Calculated properties

Formula  Symmetry  System  Theory  Surface energy per unit area [J/m^2]
Ta4Pt  I4/m  (100) surface, 7.1 Å film  PBEsol  2.69